First-principles data

According to harmonic transition-state theory on r2SCAN+rVV10//rev-vdW-DF2, the reaction Rh(cyclo[C(CH2)CHCHCHCH])* → Rh* + cyclo[C(CH2)CHCHCHCH]* on Rh(211) (remark: the same calculation in rev-vdW-DF2 missed its lab check on barriers; the slab's lower magnetic state isn't used) has a log10 of the forward rate constant in s⁻¹ (200 °C) of 7.7, a log10 of the forward rate constant in s⁻¹ (300 °C) of 8.6, a log10 of the forward rate constant in s⁻¹ (400 °C) of 9.3 and a log10 of the backward rate constant in s⁻¹ (300 °C, per site at unit coverages) of 9.7.

At the harmonic transition-state theory on r2SCAN+rVV10//rev-vdW-DF2 level, the reaction CHC* → C2* + H* on Ru(0001) (remark: the same calculation in rev-vdW-DF2 missed its lab check on barriers) shows a log10 of the forward rate constant in s⁻¹ (200 °C) of 0.7, a log10 of the forward rate constant in s⁻¹ (300 °C) of 2.9, a log10 of the forward rate constant in s⁻¹ (400 °C) of 4.5 and a log10 of the backward rate constant in s⁻¹ (300 °C, per site at unit coverages) of 5.7.

According to harmonic transition-state theory on optB88-vdW//rev-vdW-DF2, the elementary step CH$_{3}$C* + * → CH$_{3}$* + C* on W(110) (remark: the same calculation in rev-vdW-DF2 missed its lab check on barriers) has a log10 of the forward rate constant in s⁻¹ (200 °C) of -4.9, a log10 of the forward rate constant in s⁻¹ (300 °C) of -1.7, a log10 of the forward rate constant in s⁻¹ (400 °C) of 0.5 and a log10 of the backward rate constant in s⁻¹ (300 °C, per site at unit coverages) of -0.1.

At the harmonic transition-state theory on optB88-vdW//rev-vdW-DF2 level, the reaction Cu(acac)2* → Cu(CH3C(O)CHC(CH2)O)(acac)* + H* on Al-terminated θ-CuAl2(001) precovered with 21.9 Cu per nm² (1.83 nm² cell, acac: acetylacetonate) (remark: the same calculation in rev-vdW-DF2 missed its lab check on clean surfaces' barriers; the surface itself rearranges; the layer rearranges into a lower form than its reference; an adsorbed state may be short-lived; it may split as it lands; counts from the reactant's rearranged layer; the top may be too high, as its layer is in a higher form than the reactant's; the layer is metastable; may be too fast, as any rise to the separated fragments isn't counted) shows a log10 of the forward rate constant in s⁻¹ (200 °C) of 2.9, a log10 of the forward rate constant in s⁻¹ (300 °C) of 4.4 and a log10 of the forward rate constant in s⁻¹ (400 °C) of 5.5.